Simulation summary

crystal & space group & functional & result \\
\hline
In$_{4}$As$_{3}$P & #215 & r²SCAN & temperature coefficient of the band gap at 300 K -0.26 meV/K; zero-point renormalization of the band gap -45 meV; total bandgap shift (zero-point + thermal) at 300 K -98 meV; temperature-induced bandgap shift from 0 K to 300 K -53 meV; average electronic permittivity ε$_{el}$ 12.10 \\
Dy2O2(CN2) & P-3m1 & r²SCAN & vibrational free energy F$_{vib}$ at T = 50 K 84 meV atom⁻¹; vibrational free energy F$_{vib}$ at T = 100 K 82 meV atom⁻¹; vibrational free energy F$_{vib}$ at T = 200 K 73 meV atom⁻¹; vibrational free energy F$_{vib}$ at T = 298 K 56 meV atom⁻¹; vibrational free energy F$_{vib}$ at T = 600 K -30 meV atom⁻¹; vibrational free energy F$_{vib}$ at T = 1000 K -196 meV atom⁻¹ \\